First-principles data

Task: estimate the hybrid DFT (HSE06) result for Na$_3$TeF [Pm-3m] ((001)-plane biaxial strain: -2.4%, cell clamped out of plane).
Answer: calculated smallest direct gap 3.617 eV, energy relative to the unstrained cell 6.217 meV/atom and mean in-plane stress, positive in tension -2.148 GPa

Q: What does DFT (r2SCAN) give for CsNaPH [P3m1] (at 1 GPa)?
A: The change in volume is -5.519 %.

Task: estimate the DFT-PBEsol result for Ba$_5$CaSi$_2$O$_2$ [Imm2] (remark: doubtful: the cell and its end members may not have kept one structure).
Answer: energy of mixing from Ca3SiO and Ba3SiO in the Imma structure 31.30 meV/atom

Q: What does HSE12s give for Ta$_2$Nb$_2$Pt [Cm]?
A: The volume is 17.3 Å³/atom.

Task: estimate the r²SCAN+SOC result for HfRh$_2$Zn [P4/mmm].
Answer: volume 15.0 Å³/atom

Q: What does DFT (r2SCAN) give for IrPt [R-3m] (in the unit cell of IrRh)?
A: The density of states within about 0.2 eV of the Fermi level is 1.196 states/eV per atom, the mean Fermi velocity is 5.305 10⁵ m/s, the Drude plasma energy (mean over directions) is 8.961 eV, the Drude plasma energy (in the basal plane) is 8.754 eV, the Drude plasma energy (along c) is 9.362 eV and the resistivity times mean free path, ρλ (mean over directions) is 4.133 10⁻¹⁶ Ω m².

Q: What does DFT-PBEsol give for Mo$_2$RhNi [P4/mmm]?
A: The elastic constant C13 is 216.6 GPa, the elastic constant C33 is 410.7 GPa, the elastic constant C44 is 171.0 GPa, the Drude plasma energy (mean over directions) is 5.992 eV, the Drude plasma energy (in the basal plane) is 6.364 eV and the Drude plasma energy (along c) is 5.166 eV.

Q: What does SevenNet-l3i5 (machine-learned potential) give for InTaF6 [R-3m] (remark: without LO-TO splitting)?
A: The top optical phonon is 651 cm-1.

Q: What does DFT (r2SCAN) give for SrMnSn [P4/nmm] (remark: not the ground state)?
A: The net moment is 1.59 μB/atom.

Task: estimate the DFT-PBEsol result for CoPt$_2$Fe$_2$ [I4mm].
Answer: energy of formation -0.11 eV/atom

Q: What does hybrid DFT (HSE06) give for Ag$_2$Al$_3$ [P-3m1]?
A: The lowest optical phonon at the zone centre (negative if imaginary) is 67.41 cm⁻¹.

Q: What does DFT-PBEsol give for Ba$_3$SrAg$_4$Se$_6$ [Cm] (-0.5% (100) biaxial strain)?
A: The volume is 26.4 Å³/atom.